Simulation summary

HSE06 gives a neutral vacant Te site (site 2 of 2) in Ge4SeTe3 (space group Cm) (24-atom supercell, referenced to the pure elements) (remark: doubtful: it includes the strain energy of another functional's geometry) a formation energy of 1.88 eV.